{"formula": "rhombohedral yttrium indium aluminum sulfide (Y2InAlS6)", "sg": "R3", "xc": "TM", "mean electron mass [electron masses]": 0.82}
{"formula": "tetragonal CaCu2SiS4", "sg": "I-42m", "xc": "r2SCAN+D3(BJ)-ATM", "mean electron mass [electron masses]": 0.80}
{"formula": "NaBi2TaO6", "sg": "R3", "xc": "r2SCAN+D3(BJ)-ATM", "mean electron mass [electron masses]": 0.99}
{"formula": "monoclinic Mo3S2SeTe3", "sg": "Cm", "xc": "r2SCAN+rVV10", "mean electron mass [electron masses]": 0.59}
{"formula": "trigonal calcium aluminum carbide (CaAl2C2)", "sg": "P-3m1", "xc": "r2SCAN", "mean electron mass [electron masses]": 0.39}
{"formula": "trigonal LaAgSeS", "sg": "P3m1", "xc": "rMS-RPBEl", "mean electron mass [electron masses]": 0.44}
{"formula": "rhombohedral magnesium mercury zinc sulfide (Mg2Hg2ZnS5)", "sg": "R3m", "xc": "r2SCAN", "mean electron mass [electron masses]": 0.15}
{"formula": "tetragonal NaSr2SbO", "sg": "P4/mmm", "xc": "LDA", "mean electron mass [electron masses]": 0.13}
{"formula": "YScAlN3", "sg": "P3m1", "case": "+2% uniaxial strain along [0001]", "xc": "PBEsol", "remark": "doubtful: the gap is so narrow that the bands may be inverted", "mean electron mass [electron masses]": 0.27}
{"formula": "rhombohedral sodium bismuth tin oxide (NaBiSn2O6)", "sg": "R3", "xc": "r2SCAN+D3(BJ)-ATM", "mean electron mass [electron masses]": 0.74}
{"formula": "trigonal lithium lanthanum telluride (LiLaTe2)", "sg": "P-3m1", "xc": "PBEsol", "mean electron mass [electron masses]": 0.48}
{"formula": "MgCu2Se2", "sg": "P-3m1", "xc": "r2SCAN", "mean electron mass [electron masses]": 0.12}
{"formula": "rhombohedral KBaSrO6I", "sg": "R3", "xc": "PBEsol", "mean electron mass [electron masses]": 0.62}
{"formula": "tetragonal calcium selenogallate (CaGa2Se4)", "sg": "P-42m", "xc": "PBEsol", "mean electron mass [electron masses]": 0.19}
{"formula": "rhombohedral lithium magnesium cadmium nitride (Li2MgCdN2)", "sg": "R3m", "xc": "PBEsol", "mean electron mass [electron masses]": 0.11}
{"formula": "orthorhombic lanthanum gallium selenide (LaGaSe2)", "sg": "Pmc2_1", "xc": "LMBJ", "mean electron mass [electron masses]": 0.98}
{"formula": "trigonal Cs3F2Br", "sg": "P-3m1", "xc": "MGGAC", "remark": "doubtful", "mean electron mass [electron masses]": 0.62}
{"formula": "tetragonal AlBN2", "sg": "P-4m2", "xc": "PBEsol", "mean electron mass [electron masses]": 0.43}
{"formula": "triclinic Al7P4Sb2As", "sg": "P1", "xc": "r2SCAN", "remark": "doubtful", "mean electron mass [electron masses]": 0.32}
{"formula": "trigonal cesium lithium rhodium bromide (Cs2LiRhBr6)", "sg": "P-3m1", "xc": "PBEsol", "remark": "doubtful", "mean electron mass [electron masses]": 1.20}
{"formula": "rhombohedral Ga2Al3P2Sb3", "sg": "R3m", "xc": "r2SCAN", "mean electron mass [electron masses]": 0.22}
{"formula": "monoclinic SrCa3Ge2O8", "sg": "Pm", "xc": "MS0", "mean electron mass [electron masses]": 0.40}
{"formula": "rhombohedral potassium aluminum sulfide (KAlS2)", "sg": "R-3m", "xc": "HSE06", "mean electron mass [electron masses]": 0.39}
{"formula": "rhombohedral cadmium mercury zinc telluride (CdHgZn3Te5)", "sg": "R3m", "xc": "r2SCAN", "mean electron mass [electron masses]": 0.08}
{"formula": "tetragonal tin silicide (SnSi5)", "sg": "I-4m2", "xc": "LDA", "remark": "doubtful: the gap is so narrow that the bands may be inverted", "mean electron mass [electron masses]": 0.28}
{"formula": "rhombohedral sodium aluminum telluride (NaAlTe2)", "sg": "R-3m", "xc": "PBEsol", "remark": "doubtful: the gap is so narrow that the bands may be inverted", "mean electron mass [electron masses]": 0.28}
{"formula": "monoclinic magnesium mercury oxide (Mg4HgO5)", "sg": "C2/m", "xc": "PBEsol", "mean electron mass [electron masses]": 0.29}
{"formula": "rhombohedral KAlSbH", "sg": "R3m", "xc": "r2SCAN", "mean electron mass [electron masses]": 0.39}
{"formula": "RbAgAu2Se2", "sg": "C2/m", "xc": "HLE16", "mean electron mass [electron masses]": 0.82}
{"formula": "monoclinic calcium selenide (Ca6Se5)", "sg": "C2/m", "xc": "r2SCAN", "remark": "doubtful", "mean electron mass [electron masses]": 0.58}
{"formula": "BaSrCdP2", "sg": "Cmc21", "xc": "mBEEF", "remark": "doubtful", "mean electron mass [electron masses]": 0.27}
{"formula": "monoclinic Mg5S2SeTe2", "sg": "Cm", "xc": "PBEsol", "mean electron mass [electron masses]": 0.20}